Nb-Pt-Cu compound NbPt$_{2}$Cu (Pmmm)
functional: r2SCAN meta-GGA
volume: 15 Å³/atom

BaCdIn3 (I-4m2), +1% uniaxial strain along [100]
functional: HSE06 hybrid DFT
volume: 30 Å³/atom

Cu2SiTe3 (Cm)
functional: PET-OMat-S (machine-learned potential)
volume: 27 Å³/atom

Eu-Ag-Al-Ga compound Eu$_{2}$Ag$_{6}$AlGa$_{3}$ (P$\bar{6}$m2)
functional: DFT (PBEsol)
volume: 20 Å³/atom

In$_{3}$AlPSb$_{3}$ (Amm2)
functional: rVV10
volume: 33 Å³/atom

Pb$_{5}$Se$_{4}$Te (C2/m), +1.5% uniaxial deformation along [001]
functional: DFT-LDA
volume: 28 Å³/atom

Sc3TiIr4 (P4/mmm)
functional: DFT (PBEsol)
volume: 16 Å³/atom

In-Sn compound InSn (I4$_{1}$/amd)
functional: SOGGA
volume: 26 Å³/atom

AgBrCl (P2/m)
functional: rVV10
volume: 26 Å³/atom

Ga2MoWO8F2 (P-4m2)
functional: PET-OMat-S (machine-learned potential)
volume: 14 Å³/atom

SrCaTi$_{2}$O$_{6}$ (strontium calcium titanium oxide) (Imm2)
functional: r²SCAN+D3(BJ)
volume: 11 Å³/atom

Rb$_{3}$Sc$_{3}$TeSe$_{5}$ (Cm)
functional: DFT (PBEsol)
volume: 28 Å³/atom

In$_{2}$Br$_{5}$Cl (P1)
functional: rVV10
volume: 31 Å³/atom

CsNa2As (Fm-3m)
functional: SOGGA
volume: 28 Å³/atom

MgZnO$_{2}$ (magnesium zinc oxide) (R3m)
functional: PET-MAD-S 1.6 (machine-learned potential)
volume: 12 Å³/atom

AgCuCdSiSe$_{4}$ (I$\bar{4}$), +1.2% uniaxial deformation along [110]
functional: HSE06 hybrid DFT
volume: 24 Å³/atom